{"formula": "tetragonal Rb4SeS", "sg": "P4/mmm", "xc": "DFT (r2SCAN)", "remark": "doubtful: it includes the strain energy of another functional's geometry", "E_mix (ref. Rb2Se and Rb2S, both Fm-3m) [meV per atom]": 2.714}